1. Sn(OH)3–OIn(OH)2(H2O) model cluster of an In-, Ga-, Zn- or Sn-containing oxide (e.g. IGZO, ITO) undergoing Sn–O bond cleavage by HF2⁻ in water, 3 further explicit waters, etchant at 1 mol/L, a path on which the metal first binds the new group: ωB97M-V/SMD//B3LYP-D4 (remark: this method missed its lab check; the metal has fewer neighbors than in many solids, so may react far more easily than its film; the metal may hold too few waters; ωB97M-V's barriers on metals are below measured ones; forms with a further bridge, which can be much lower, were left out) contribution of implicit solvation to the free energy of activation at 25 °C 35.4 kJ/mol, zero-point energy contribution to the Gibbs free energy of activation at 25 °C 3.6 kJ/mol, thermal contribution to the activation enthalpy (excluding zero-point energy) at 25 °C -2.7 kJ/mol, entropy correction (-TΔS) to the Gibbs activation energy at 25 °C 4.7 kJ/mol